compound; space group; functional; remark; E_ads(dissociated H2, adjacent fragments, RPBE) [eV]
PtPr3P2(010) surface; Cmcm, no. 63; RPBE; on the Pr side of (010), nearest to Pt; -0.61
AlZnCu6(111) surface; Fm-3m, no. 225; RPBE; on the Cu3Zn side of (111), nearest to Cu and Zn; 0.40